H_i near the pseudomorphic Si₀.₅Ge₀.₅/Si(001) interface, 0.0 Å into the Si from interface 1, bonded to 1 Ge + 1 Si at charge +1, bonded to 1 Si at charge -1 by TASK (remark: one site in one model; the same calculation in HSE06 missed its lab check) → ε(+1/-1) − E_VBM, Si₀.₅Ge₀.₅ 0.13 eV
amorphous In-Ga-Zn oxide (In:Ga:Zn = 4:1:1), O atom (neighbours Zn at 1.92 Å (which has 4 O), In at 2.16 Å (6 O), In at 2.17 Å (6 O), In at 2.24 Å (5 O)), defect-free, quenched sample 4 by LAK ΔSCF on r²SCAN geometries (remark: not checked against measurements; a learned potential made the glass) → core-electron binding energy shift ΔCEBE of O 1s from the O mean in the defect-free film 0.04 eV